{"formula": "Fe₅Cd", "sg": "Cmmm", "xc": "vdW-DF-cx", "density of states within about 0.2 eV of the Fermi level [states/eV per atom]": 0.764, "spin polarisation near the Fermi level [%]": -19.00, "largest spin moment on one atom [μB]": 2.464}
{"formula": "Mn₂C", "sg": "Pnnm", "xc": "DFT-PBEsol", "density of states within about 0.2 eV of the Fermi level [states/eV per atom]": 1.213, "spin polarisation near the Fermi level [%]": 39.48, "largest spin moment on one atom [μB]": 1.520, "magnetocrystalline anisotropy (positive for an easy axis) [meV/atom]": -0.103, "magnetocrystalline anisotropy per volume (positive for an easy axis) [MJ/m³]": -1.766, "orbital moment of the most magnetic element [μB]": 0.007}